Q: What does PBEsol give for MoRu2Si (space group P4/mmm)?
A: The product of resistivity and electron mean free path, averaged over directions is 7.886 10⁻¹⁶ Ω m², the in-plane ρλ product is 6.420 10⁻¹⁶ Ω m², the product of resistivity and electron mean free path along the c direction is 14.52 10⁻¹⁶ Ω m², the VRH Poisson's ratio is 0.286, the vL (polycrystal) is 6.971 km s⁻¹ and the S-wave velocity of the polycrystalline material is 3.819 km s⁻¹.

Q: What does GAM give for HfZrC (space group P3m1)?
A: The product of resistivity and electron mean free path, averaged over directions is 16.15 10⁻¹⁶ Ω m², the in-plane ρλ product is 12.72 10⁻¹⁶ Ω m², the product of resistivity and electron mean free path along the c direction is 35.04 10⁻¹⁶ Ω m², the VRH Poisson's ratio is 0.305, the vL (polycrystal) is 4.851 km s⁻¹ and the S-wave velocity of the polycrystalline material is 2.569 km s⁻¹.

Q: What does PBEsol give for BaRh2Sb (space group R-3m)?
A: The product of resistivity and electron mean free path, averaged over directions is 21.25 10⁻¹⁶ Ω m², the in-plane ρλ product is 16.09 10⁻¹⁶ Ω m², the VRH Poisson's ratio is 0.332, the vL (polycrystal) is 3.598 km s⁻¹, the S-wave velocity of the polycrystalline material is 1.804 km s⁻¹ and the elastic-constant Debye temperature TD is 209.0 K.

Task: estimate the PBEsol result for SrZrPt2 (space group P4/mmm).
Answer: product of resistivity and electron mean free path, averaged over directions 14.19 10⁻¹⁶ Ω m², in-plane ρλ product 13.03 10⁻¹⁶ Ω m², product of resistivity and electron mean free path along the c direction 17.24 10⁻¹⁶ Ω m², VRH Poisson's ratio 0.328, vL (polycrystal) 3.654 km s⁻¹ and S-wave velocity of the polycrystalline material 1.849 km s⁻¹

Task: estimate the PBEsol result for SrAgO2 (space group P4/mmm).
Answer: product of resistivity and electron mean free path, averaged over directions 21.18 10⁻¹⁶ Ω m², in-plane ρλ product 14.28 10⁻¹⁶ Ω m², product of resistivity and electron mean free path along the c direction 651.7 10⁻¹⁶ Ω m², VRH Poisson's ratio 0.287, vL (polycrystal) 5.208 km s⁻¹ and S-wave velocity of the polycrystalline material 2.848 km s⁻¹

Q: What does PBEsol give for VAgZn2 (space group P4/mmm)?
A: The product of resistivity and electron mean free path, averaged over directions is 11.02 10⁻¹⁶ Ω m², the in-plane ρλ product is 10.11 10⁻¹⁶ Ω m², the product of resistivity and electron mean free path along the c direction is 13.42 10⁻¹⁶ Ω m², the VRH Poisson's ratio is 0.337, the vL (polycrystal) is 4.890 km s⁻¹ and the S-wave velocity of the polycrystalline material is 2.425 km s⁻¹.

Task: estimate the PBEsol result for L10 TaIr.
Answer: product of resistivity and electron mean free path, averaged over directions 6.228 10⁻¹⁶ Ω m², in-plane ρλ product 6.072 10⁻¹⁶ Ω m², product of resistivity and electron mean free path along the c direction 6.564 10⁻¹⁶ Ω m², VRH Poisson's ratio 0.322, vL (polycrystal) 4.815 km s⁻¹ and S-wave velocity of the polycrystalline material 2.466 km s⁻¹

Q: What does r²SCAN give for AgGa2Ge (space group P4/mmm) (remark: doubtful: it relaxed to a cell whose proportions differ from the given one's by over 8%)?
A: The product of resistivity and electron mean free path, averaged over directions is 8.075 10⁻¹⁶ Ω m², the in-plane ρλ product is 8.471 10⁻¹⁶ Ω m², the product of resistivity and electron mean free path along the c direction is 7.385 10⁻¹⁶ Ω m², the VRH Poisson's ratio is 0.470, the vL (polycrystal) is 3.280 km s⁻¹ and the S-wave velocity of the polycrystalline material is 0.779 km s⁻¹.

Task: estimate the PBEsol result for BaAgSn (space group P-6m2).
Answer: product of resistivity and electron mean free path, averaged over directions 24.26 10⁻¹⁶ Ω m², in-plane ρλ product 43.84 10⁻¹⁶ Ω m², product of resistivity and electron mean free path along the c direction 12.82 10⁻¹⁶ Ω m², VRH Poisson's ratio 0.275, vL (polycrystal) 3.049 km s⁻¹ and S-wave velocity of the polycrystalline material 1.698 km s⁻¹

Q: What does PBEsol give for MgIrZn2 (space group I4/mmm)?
A: The product of resistivity and electron mean free path, averaged over directions is 10.64 10⁻¹⁶ Ω m², the in-plane ρλ product is 11.06 10⁻¹⁶ Ω m², the product of resistivity and electron mean free path along the c direction is 9.905 10⁻¹⁶ Ω m², the VRH Poisson's ratio is 0.322, the vL (polycrystal) is 4.562 km s⁻¹ and the S-wave velocity of the polycrystalline material is 2.338 km s⁻¹.

Task: estimate the PBEsol result for LaYInGa (space group P4mm).
Answer: product of resistivity and electron mean free path, averaged over directions 20.48 10⁻¹⁶ Ω m², in-plane ρλ product 19.48 10⁻¹⁶ Ω m², product of resistivity and electron mean free path along the c direction 22.82 10⁻¹⁶ Ω m², VRH Poisson's ratio 0.302, vL (polycrystal) 3.849 km s⁻¹ and S-wave velocity of the polycrystalline material 2.049 km s⁻¹

Task: estimate the PBEsol result for WRhCu2 (space group P4/mmm).
Answer: product of resistivity and electron mean free path, averaged over directions 7.314 10⁻¹⁶ Ω m², in-plane ρλ product 6.121 10⁻¹⁶ Ω m², product of resistivity and electron mean free path along the c direction 11.98 10⁻¹⁶ Ω m², VRH Poisson's ratio 0.400, vL (polycrystal) 4.809 km s⁻¹ and S-wave velocity of the polycrystalline material 1.964 km s⁻¹

Q: What does PBEsol give for MgAuZn2 (space group I4/mmm)?
A: The product of resistivity and electron mean free path, averaged over directions is 13.14 10⁻¹⁶ Ω m², the in-plane ρλ product is 11.83 10⁻¹⁶ Ω m², the product of resistivity and electron mean free path along the c direction is 16.90 10⁻¹⁶ Ω m², the VRH Poisson's ratio is 0.337, the vL (polycrystal) is 3.897 km s⁻¹ and the S-wave velocity of the polycrystalline material is 1.935 km s⁻¹.

Q: What does r²SCAN give for WPt2Ni (space group I-4m2) (on the lattice of TaPt2Ni)?
A: The product of resistivity and electron mean free path, averaged over directions is 10.44 10⁻¹⁶ Ω m², the in-plane ρλ product is 8.165 10⁻¹⁶ Ω m² and the product of resistivity and electron mean free path along the c direction is 23.64 10⁻¹⁶ Ω m².

Task: estimate the PBEsol result for LaLu2Zn (space group P4mm).
Answer: product of resistivity and electron mean free path, averaged over directions 16.69 10⁻¹⁶ Ω m², in-plane ρλ product 14.04 10⁻¹⁶ Ω m², product of resistivity and electron mean free path along the c direction 26.83 10⁻¹⁶ Ω m², VRH Poisson's ratio 0.249, vL (polycrystal) 3.152 km s⁻¹ and S-wave velocity of the polycrystalline material 1.821 km s⁻¹

Task: estimate the PBEsol result for ZnVN2 (space group R-3m).
Answer: product of resistivity and electron mean free path, averaged over directions 9.387 10⁻¹⁶ Ω m², in-plane ρλ product 6.665 10⁻¹⁶ Ω m², product of resistivity and electron mean free path along the c direction 51.24 10⁻¹⁶ Ω m², VRH Poisson's ratio 0.348, vL (polycrystal) 7.441 km s⁻¹ and S-wave velocity of the polycrystalline material 3.590 km s⁻¹